cubic O6RuSr2Ta (Fm-3m, cubic) / DFT (r2SCAN) / bulk modulus B 192 GPa
beta-SeO2 (Pmc21) / r2SCAN+rVV10 shifted to the HSE06 gap / a-axis refractive index at 589 nm 2.13 / index of refraction for b-polarized light (589 nm) 2.10 / refractive index n in the crystallographic c direction at λ = 589 nm 1.94; vs experimental value: SeO2 (P42/mbc): refractive index 1.76 (at 589 nm, in the basal plane), refractive index 1.76 (at 589 nm)
monoclinic Mg3Ni2Si4 (C2/m, monoclinic) / DFT (r2SCAN) / first-neighbor distance r(Ni–Si) 2.24 Å / first-neighbor distance r(Mg–Ni) 2.71 Å / first-neighbor distance r(Mg–Si) 2.81 Å
monoclinic Ga3Mg2Zn (Cm, monoclinic) / DFT (r2SCAN) / imaginary part of the interband dielectric function at 3 eV 21 / imaginary part of the interband dielectric function at 5 eV 3.2
tetragonal HfPd2Si2 (I4/mmm, tetragonal) / DFT (r2SCAN) / mean imaginary dielectric constant ε₂ due to interband transitions at wavelengths of 800 to 2500 nm 18
orthorhombic Nb3Pd2Ru3 (Pmmm, orthorhombic) / DFT (r2SCAN) / hyperbolic bandwidth 0.00 eV / mean imaginary dielectric constant ε₂ due to interband transitions at wavelengths of 800 to 2500 nm 53
orthorhombic Ge4Se9 (Pca21, orthorhombic) / r2SCAN+rVV10 / formation energy per atom -0.27 eV atom⁻¹
Cs2SeI6 (Fm-3m) / r2SCAN+rVV10 / splitting of the top two valence bands 0.00 eV